First-principles data

When the band of the Si-O stretch of OH bonded to Si (the higher in wavenumber of 2 such; 2 modes per cell) at the reacting site after the step O-H* + SiMe3(NMe2) → O-SiMe2(NMe2)* + CH4 on a-SiO₂ with 4.1 surface OH sites per nm² (1.5 nm² cell) is calculated with DFT-PBEsol (remark: such values missed their lab check in r2SCAN+rVV10; one small patch, and a learned potential made the glass; the product may have lower forms), the intensity-weighted mean harmonic frequency is 979 cm-1.
We ran rev-vdW-DF2 on the band of the skeletal bend at C bonded to three C and Ru (mixed with the C-C stretch of CH2 bonded to two C; rock of CH3 bonded to C; the higher in wavenumber of 2 such; one mode per cell) at the reacting site after the step O-H* + Ru(EtCp)2 → O-Ru(EtCp)* + EtCpH on hydroxylated α-Al2O3(0001), with 15.3 bridging OH per nm² (1.4 nm² cell) (remark: not checked against measurements; the product may have lower forms) and found that its IIR per cell (E ⊥ surface) is 3.6 km/mol.
When the entrance-channel complex of gas-phase protonolysis, VOCl₃ + (CH₃)₃CNH₂ → VO((CH₃)₃CNH)Cl₂ + HCl (singlet) is calculated with ωB97X-D3(BJ), the S − S(separated reactants) at 298 K and 1 bar is -183.3 J/(mol K) and the net charge of the first reactant fragment from Hirshfeld population analysis is -0.29 e.
When Fe on Ga's site in GaAl3P4 (P-43m) (an ordered alloy) is calculated with DD-RSH-CAM (remark: this method missed its lab check), the q_max (stable charge states) is 0.00 e and the lowest stable net charge is -1 e.
When an ordered monolayer of the alcohol C18H38O (R-OH → RO* + H*, R = octadecyl, H* on a surface anion) on clean rutile GeO₂(110) (3.74 molecules per nm², 2 per cell) is calculated with optB88-vdW on rev-vdW-DF2 geometries (remark: this kind of calculation missed its lab check; sensitive to the slab's thickness; such changes were mostly too negative; protons moved, so the layer isn't quite the equation's product), the ΔΦ (vacuum level shift, no band bending) is -2.29 eV.
When the aqueous oxidation of the Cd-Te bond of Cd(OH)(H2O)2-TeH (a cluster model of CdTe) by H2O2 (3 further explicit waters, etchant at 1 mol/L, multistep oxidation) is calculated with r²SCAN-D4/SMD//B3LYP-D4 (remark: this method missed its lab check; a structure keeps a stray imaginary mode; includes the metal's uptake of water; the metal may hold too few waters), the ΔG of the reactant complex vs. separated reactants (25 °C) is -10.4 kJ mol⁻¹, the Gibbs energy of the first transition state relative to the separated reactants (Te-O forms, O-O breaks and H transfer, 25 °C) is 26.1 kJ/mol, the Gibbs free energy of Int-1 referenced to reactants at infinite separation, bond whole, oxidant cleaved, no new group besides water on the metal, T = 25 °C is -181.7 kJ mol⁻¹, the ΔG(separated reactants → TS2) at 25 °C (H transfer) is -188.9 kJ mol⁻¹, the relative Gibbs free energy of intermediate 2 vs. separated reactants, target bond still intact, no new ligand other than water on the metal after oxidant cleavage, at 25 °C is -186.0 kJ mol⁻¹ and the TS3 free energy referenced to the free reactants (Cd-O bond making, 25 °C) is -176.2 kJ mol⁻¹.
When the point defect Ni_Y in orthorhombic YF₃ is calculated with DFT (r2SCAN) (remark: this charge state isn't settled), the Ni–F nearest-neighbour bond length for charge 0 is 1.83 angstrom, the Ni off-site displacement, q = 0 is 0.58 angstrom, the Ni–F nearest-neighbour bond length for charge -1 is 1.95 angstrom, the Ni off-site displacement, q = -1 is 0.51 angstrom, the Ni–F nearest-neighbour bond length for charge -2 is 2.01 angstrom and the Ni off-site displacement, q = -2 is 0.91 angstrom.
We ran r²SCAN on r²SCAN+rVV10 geometries on the reaction Si-Si + H2S → Si-SH + H-Si of one molecule with one Si-Si bond in a-Si:H with 10 at.% H (H₁₂Si₁₀₈ model) (mean over 3 typical bonds) (remark: the same calculation in r2SCAN+rVV10 missed its lab check on reaction energies; a learned potential made the glass; some cells of the glass have a lower form; many such bonds gave no path; at some sites the attacked bond doesn't fully break) and found that its reaction energy relative to the gas-phase molecule and the pristine glass (negative = exothermic) is 1.28 eV.
When the point defect Nb_Ti in TiN (Fm3̄m) (rich limits set by the pure elements or spontaneous vacancies, ignoring other compounds) is calculated with PBEsol on r²SCAN geometries (remark: not checked against measurements), the defect formation energy of dissolved Nb, Ti-rich chemical potentials, bulk Nb reference is 0.43 eV and the defect formation energy of dissolved Nb, N-rich chemical potentials, bulk Nb reference is -2.11 eV.
We ran DFT (r2SCAN) on an O atom (bonded to 3 Ga and 1 Zn; to 2 Ga and 1 Zn without the defect; 2.39 Å from the defect) at an O vacancy holding two H (charge 0; as two H on metals; the missing O was bonded to 2 Ga and 2 Zn; nearest metals Zn at 1.7 Å, Ga at 2.0 Å, Ga at 2.2 Å, Zn at 2.4 Å and Zn at 3.5 Å) in amorphous gallium zinc oxide with an atomic Ga:Zn ratio of 2:1 (remark: not checked against measurements; a learned potential made the glass; with the core hole its sign may differ) and found that its initial-state O 1s core-level shift (CLS) from the mean O binding energy in the defect-free film is 0.33 eV and its initial-state O 1s core-level shift (CLS) from the same atom's binding energy in the pristine structure is 0.07 eV.
We ran r²SCAN+rVV10 on the reaction Ge-Se + HCl → Ge-Cl + H-Se of one molecule with one Ge-Se bond in amorphous-phase GeSe₂ (at one 2.35 Å bond picked as typical, with the attacked Ge bonded to 4 Se, and the leaving Se to 2 Ge at an angle of 107° to the bond) (remark: this method missed its lab check on reaction energies; a learned potential made the glass) and found that its reaction energy relative to the gas-phase molecule and the pristine glass (negative = exothermic) is 0.40 eV.
When an SnS-type monolayer of Sn2SeTe (Sn and Se above, Sn and Te below) (in a form with the polar displacement turned along the zigzag axis, on the polar form's lattice) is calculated with DFT (LDA) (remark: not checked against measurements), the total energy with respect to the polar structure is 5.68 meV per 4-atom cell.
When an ordered monolayer of the phosphonic acid C10H6F17O3P (R-PO(OH)2 → RPO3H* + H*, R = 1H,1H,2H,2H-perfluorodecyl, H* on a surface anion) on bare w-ZnO(101̄0) (1.99 molecules per nm², 1 per cell) is calculated with optB88-vdW on rev-vdW-DF2 geometries (remark: not checked against measurements), the average reaction energy per adsorbate (uncoated surface and gas as reference, negative = favourable) is -4.38 eV.
We ran ωB97X-D3(BJ) on the reactant complex (RC) of the protolysis Ti(CH₃)Cl₃(g) + H₂O₂(g) → Ti(CH₃)(OOH)Cl₂(g) + HCl(g) (singlet) and found that its distance between the H and Cl atoms that become bonded in the reaction is 2.26 angstrom and its H-Cl Mayer bond order (bond formed by the reaction) is 0.09.
When SiH₃* on Si-terminated Mo₃Si(110) precovered with 14.8 Si*/nm² (1.35 nm² cell) is calculated with RPBE//rev-vdW-DF2 (remark: the same calculation in rev-vdW-DF2 missed its lab check on clean surfaces; the surface itself rearranges; the layer has a lower arrangement that the search missed), the E_form using SiH₄ gas and H₂ gas as references is -0.05 eV and the weakening of adsorption relative to the clean surface (positive if weaker) is 0.62 eV.
When the reaction BH3(g) → BH2* + H* (dissociative adsorption) at the two atoms of one dimer (bare C and bare C) on 2×1-reconstructed diamond(001) surface, otherwise fully H-terminated (1.01 nm² cell) is calculated with r²SCAN+rVV10, the B-C bond length of the newly formed bond in the product is 1.53 angstrom and the H-C bond length of the newly formed bond in the product is 1.10 angstrom.